Relaxed structures from a DFT study of the aqueous equilibrium [Ti(C2H4NO2)2(OH)2] ⇌ [TiO(C2H4NO2)2(OH)]⁻ + H⁺; ligand, in any protonation state: glycinate

They can include metastable forms and fragments. Learned potentials proposed many of the starting structures.

A dissolved species (4 C, 9 H, 2 N, 6 O and 1 Ti atoms, charge -1, singlet), relaxed in B3LYP-D4 in a continuum of water:
22
pbc="F F F"
Ti -0.38 -0.329 1.219
N 1.458 -0.692 -0.318
C 1.075 -1.698 -1.31
C -0.158 -2.479 -0.862
O -0.842 -1.971 0.11
O -0.476 -3.524 -1.445
H 2.199 -1.047 0.289
H 1.827 0.147 -0.767
H 0.798 -1.202 -2.254
H 1.88 -2.411 -1.547
N -1.141 0.866 -0.575
C -1.055 2.305 -0.287
C 0.026 2.575 0.754
O 0.409 1.546 1.433
O 0.461 3.72 0.93
H -2.105 0.594 -0.775
H -0.605 0.646 -1.416
H -2.005 2.65 0.149
H -0.864 2.91 -1.185
O 0.834 -1.108 2.459
O -1.827 -0.204 2.05
H 0.492 -1.294 3.346

A dissolved species (4 C, 9 H, 2 N, 6 O and 1 Ti atoms, charge -1, singlet), relaxed in B3LYP-D4 in a continuum of water:
22
pbc="F F F"
Ti -0.871 -0.575 0.645
N -1.566 0.731 -1.006
C -1.213 0.202 -2.333
C -0.008 -0.729 -2.224
O 0.27 -1.124 -1.035
O 0.607 -1.076 -3.244
H -2.575 0.876 -0.928
H -1.138 1.649 -0.863
H -2.049 -0.399 -2.721
H -1.007 0.999 -3.063
N 1.027 0.928 0.827
C 2.183 0.124 1.229
C 1.751 -1.151 1.948
O 0.52 -1.514 1.787
O 2.568 -1.796 2.616
H 0.794 1.608 1.551
H 1.236 1.459 -0.019
H 2.732 -0.202 0.331
H 2.899 0.667 1.866
O -1.621 0.654 1.885
O -2.028 -1.779 0.547
H -2.512 0.448 2.204

A dissolved species (4 C, 9 H, 2 N, 6 O and 1 Ti atoms, charge -1, singlet), relaxed in B3LYP-D4 in a continuum of water:
22
pbc="F F F"
Ti 1.029 0.535 -0.442
N -0.349 -1.458 -0.543
C 0.329 -2.51 0.217
C 1.323 -1.93 1.221
O 1.66 -0.693 1.052
O 1.788 -2.644 2.118
H -0.461 -1.727 -1.52
H -1.29 -1.299 -0.179
H 0.921 -3.14 -0.465
H -0.364 -3.178 0.752
N -0.571 1.145 1.07
C -1.47 2.146 0.478
C -1.454 2.046 -1.044
O -0.47 1.376 -1.545
O -2.324 2.606 -1.722
H -1.102 0.33 1.381
H -0.111 1.518 1.902
H -1.112 3.157 0.729
H -2.504 2.062 0.843
O 1.857 -0.3 -1.938
O 2.006 1.849 -0.094
H 2.668 0.111 -2.27

A dissolved species (4 C, 9 H, 2 N, 6 O and 1 Ti atoms, charge -1, singlet), relaxed in B3LYP-D4 in a continuum of water:
22
pbc="F F F"
Ti -0.424 -0.561 0.875
N 1.121 -0.432 -0.997
C 2.329 -1.161 -0.607
C 2.487 -1.209 0.91
O 1.426 -0.963 1.609
O 3.577 -1.508 1.414
H 0.747 -0.795 -1.874
H 1.332 0.555 -1.151
H 3.253 -0.756 -1.049
H 2.244 -2.209 -0.937
N -1.893 0.443 -0.45
C -1.998 1.884 -0.175
C -0.704 2.395 0.453
O 0.081 1.483 0.901
O -0.484 3.613 0.526
H -1.591 0.286 -1.415
H -2.803 -0.013 -0.363
H -2.802 2.057 0.557
H -2.235 2.47 -1.076
O -0.855 -2.216 0.047
O -1.312 -0.592 2.292
H -1.497 -2.771 0.512

A dissolved species (4 C, 9 H, 2 N, 6 O and 1 Ti atoms, charge -1, singlet), relaxed in B3LYP-D4 in a continuum of water:
22
pbc="F F F"
Ti -1.013 -0.367 0.444
N 0.44 -0.686 2.065
C 1.729 -0.003 1.847
C 1.552 1.251 0.988
O 0.436 1.36 0.383
O 2.497 2.062 0.911
H -0.006 -0.332 2.916
H 0.588 -1.686 2.222
H 2.402 -0.679 1.3
H 2.22 0.262 2.795
N -1.517 0.244 -1.619
C -0.353 0.165 -2.52
C 0.668 -0.833 -1.982
O 0.469 -1.225 -0.776
O 1.619 -1.194 -2.692
H -1.91 1.187 -1.619
H -2.262 -0.376 -1.947
H -0.636 -0.109 -3.547
H 0.142 1.147 -2.56
O -1.888 -1.769 0.692
O -2.159 0.945 1.192
H -3.02 0.635 1.506

A dissolved species (4 C, 11 H, 2 N, 7 O and 1 Ti atoms, charge -1, singlet), relaxed in B3LYP-D4 in a continuum of water:
25
pbc="F F F"
Ti -0.22 -1.353 -0.253
N 1.198 -0.153 0.979
C 0.71 0.113 2.338
C -0.732 -0.354 2.502
O -1.239 -0.953 1.476
O -1.342 -0.16 3.559
H 1.362 0.721 0.455
H 2.083 -0.661 1.003
H 1.318 -0.42 3.085
H 0.757 1.185 2.584
N -0.999 0.762 -0.68
C -0.61 1.413 -1.942
C 0.811 1.991 -1.907
O 1.365 2.143 -0.781
O 1.312 2.314 -3.015
H -0.781 1.4 0.089
H -2.017 0.661 -0.66
H -0.689 0.695 -2.768
H -1.284 2.256 -2.174
O -1.72 -1.927 -1.179
O 1.033 -1.221 -1.592
O 0.391 -2.949 0.503
H -0.014 -3.272 1.322
H 1.875 -0.743 -1.619
H -2.569 -1.488 -1.324

A dissolved species (4 C, 9 H, 2 N, 6 O and 1 Ti atoms, charge -1, singlet), relaxed in B3LYP-D4 in a continuum of water:
22
pbc="F F F"
Ti -0.348 0.956 0.119
N -2.19 -0.235 0.407
C -2.272 -1.381 -0.516
C -1.391 -1.147 -1.741
O -0.571 -0.163 -1.651
O -1.484 -1.899 -2.723
H -2.983 0.396 0.261
H -2.252 -0.548 1.378
H -3.303 -1.587 -0.836
H -1.893 -2.283 -0.012
N 1.764 1.21 -0.442
C 2.687 0.335 0.304
C 1.989 -0.949 0.759
O 0.716 -0.935 0.721
O 2.688 -1.901 1.163
H 1.812 1 -1.443
H 2.044 2.189 -0.348
H 3.021 0.86 1.212
H 3.583 0.084 -0.283
O -0.886 2.399 -0.527
O -0.225 1.356 1.964
H -0.504 2.242 2.235

A dissolved species (4 C, 11 H, 2 N, 7 O and 1 Ti atoms, charge -1, singlet), relaxed in B3LYP-D4 in a continuum of water:
25
pbc="F F F"
Ti -0.507 -0.887 1.156
N -0.891 -1.003 -1.093
C 0.185 -0.929 -2.095
C 0.568 0.512 -2.455
O 1.646 0.664 -3.086
O -0.232 1.435 -2.133
H -1.342 -1.919 -1.161
H -1.614 -0.325 -1.352
H -0.127 -1.413 -3.037
H 1.072 -1.461 -1.73
N -0.519 1.31 0.76
C 0.819 1.871 0.977
C 1.864 0.813 0.649
O 1.411 -0.395 0.592
O 3.05 1.116 0.48
H -0.773 1.45 -0.227
H -1.217 1.784 1.335
H 0.945 2.133 2.039
H 1.004 2.776 0.381
O -2.357 -0.93 1.231
O -0.222 -0.498 2.952
O 0.002 -2.665 1.102
H -3.01 -0.732 0.545
H -0.61 0.262 3.412
H 0.855 -2.967 0.757

A dissolved species with 12 outer waters (4 C, 33 H, 2 N, 18 O and 1 Ti atoms, charge -1, singlet), relaxed in B3LYP-D4 in a continuum of water:
58
pbc="F F F"
Ti 0.417 -0.821 -0.213
N 1.744 -0.653 -2.191
C 3.019 -1.326 -1.934
C 3.34 -1.333 -0.446
O 2.334 -1.162 0.353
O 4.497 -1.52 -0.051
H 1.292 -1.043 -3.019
H 1.898 0.34 -2.375
H 3.868 -0.89 -2.483
H 2.941 -2.383 -2.236
N -1.187 0.146 -1.357
C -1.351 1.555 -0.975
C -0.047 2.108 -0.421
O 0.887 1.257 -0.234
O 0.048 3.324 -0.151
H -0.977 0.066 -2.355
H -2.067 -0.363 -1.2
H -2.101 1.632 -0.174
H -1.692 2.186 -1.808
O -0.096 -2.478 -0.918
O -0.342 -0.753 1.293
H -0.902 -2.927 -0.565
O -2.95 2.649 2.499
H -2.755 3.323 1.802
H -3.799 2.918 2.88
O -2.28 4.532 0.603
H -2.896 4.543 -0.145
H -1.445 4.146 0.241
O 3.418 2.202 0.657
H 3.944 1.514 1.127
H 2.615 1.753 0.32
O 1.492 3.425 2.269
H 2.319 3.071 1.871
H 0.924 3.537 1.476
O -3.712 -1.121 -0.334
H -4.66 -1.006 -0.492
H -3.522 -0.682 0.54
O 2.648 -0.796 3.155
H 2.521 -1.045 2.215
H 1.941 -0.126 3.31
O -0.376 -3.094 -3.503
H -0.225 -2.812 -2.557
H -0.598 -2.278 -3.976
O 4.946 0.305 2.053
H 4.208 0.007 2.634
H 4.947 -0.381 1.352
O -2.875 -0.082 1.997
H -2.898 0.896 2.119
H -1.931 -0.3 1.796
O -2.518 -3.625 -0.255
H -2.639 -4.002 -1.157
H -3.023 -2.778 -0.27
O 0.505 0.985 3.279
H 0.144 0.463 2.524
H 0.816 1.838 2.897
O -2.601 -4.6 -2.88
H -3.368 -4.287 -3.383
H -1.841 -4.055 -3.204

A dissolved species with 12 outer waters (4 C, 33 H, 2 N, 18 O and 1 Ti atoms, charge -1, singlet), relaxed in B3LYP-D4 in a continuum of water:
58
pbc="F F F"
Ti -0.991 -0.747 -0.356
N 0.706 -0.564 -2.008
C 1.672 -1.637 -1.76
C 1.684 -1.985 -0.281
O 0.656 -1.607 0.397
O 2.626 -2.614 0.229
H 0.367 -0.597 -2.97
H 1.176 0.335 -1.877
H 2.695 -1.396 -2.087
H 1.361 -2.548 -2.295
N -2.144 0.657 -1.597
C -1.636 2.036 -1.583
C -0.646 2.226 -0.446
O -0.264 1.145 0.136
O -0.235 3.358 -0.148
H -2.185 0.289 -2.552
H -3.107 0.635 -1.23
H -2.444 2.776 -1.488
H -1.098 2.251 -2.518
O -1.644 -2.137 -1.464
O -1.958 -0.902 1.038
H -2.404 -2.635 -1.128
O -0.476 -1.267 3.314
H -1.076 -1.204 2.527
H -1.055 -1.405 4.077
O 0.753 1.193 2.717
H 0.445 1.235 1.784
H 0.315 0.386 3.066
O -3.069 1.477 1.852
H -3.438 1.357 2.739
H -2.618 0.621 1.644
O 2.258 3.295 0.978
H 1.325 3.36 0.655
H 2.188 2.784 1.8
O -4.429 -1.896 0.444
H -4.874 -2.208 1.246
H -3.529 -1.608 0.74
O 2.104 -2.485 3.051
H 1.183 -2.151 3.118
H 2.249 -2.62 2.089
O 2.945 1.36 -0.933
H 3.522 0.721 -0.453
H 2.736 2.06 -0.275
O 3.28 0.062 2.983
H 2.443 0.565 2.837
H 2.956 -0.86 3.114
O -4.857 0.818 -0.225
H -4.334 1.18 0.524
H -4.866 -0.146 -0.037
O 4.491 -0.401 0.559
H 4.1 -0.185 1.444
H 4.092 -1.265 0.346
O 2.92 1.715 -3.632
H 3.67 2.276 -3.876
H 2.984 1.621 -2.65
O -1.911 -1.344 -4.048
H -2.768 -1.638 -4.389
H -1.845 -1.739 -3.142
